Calculated properties

We ran HSE03 on neutral Cd on the Yb site (Cd_Yb) (14-fold site) in Yb-Cu-Cd compound Yb₅Cu₂Cd (#140) (cell size N_atoms = 32) (remark: doubtful) and found that its density of states within about 0.4 eV of the Fermi level is 0.550 states/eV per atom. We ran HSEsol on substitutional Pd on the Cu site (Pd_Cu) (site 2 of 5) in Ag-Cu compound Ag₄Cu₅ (#8) (site fraction 1/20) and found that its density of states within about 0.4 eV of the Fermi level is 0.236 states/eV per atom. When TiMo₃S₂Se₆ (#156) is calculated with HSE06 hybrid DFT, the density of states within about 0.4 eV of the Fermi level is 0.065 states/eV per atom. We ran GGA-PBEsol on Ce substituting for Ti in C15 TiCo2 (Fd-3m) (1 in 8) and found that its density of states within about 0.4 eV of the Fermi level is 1.411 states/eV per atom.